{"compound": "ferroelectric RDP (RbH2PO4)", "method": "r2SCAN", "electrons per atom (filled shells, O 2p)": 5.1, "band centre from the valence band top (filled shells, O 2p) [eV]": -2.49}
{"compound": "Sr2PdAl7", "space_group": "P-4m2, #115", "method": "r2SCAN", "electrons per atom (filled shells, Pd 4d)": 9.4, "band centre from the Fermi level (filled shells, Pd 4d) [eV]": -3.27, "electrons per atom (filled shells, Al 3p)": 2.4, "band centre from the Fermi level (filled shells, Al 3p) [eV]": -2.82}